First-principles data

- Cu diffusion along the Σ7 (321)[-111] symmetric tilt grain boundary in fcc Al: RPBE (remark: the same calculation in r2SCAN missed its lab check) migration barrier of the pair of substitutional Cu and a vacancy on Al sites (along [-111]) 0.74 eV, migration barrier of the pair of substitutional Cu and a vacancy on Al sites (along [1-45]) 0.74 eV, migration barrier of the Cu interstitial or interstitialcy (along [-111]) 0.75 eV, migration barrier of the Cu interstitial or interstitialcy (along [1-45]) 0.75 eV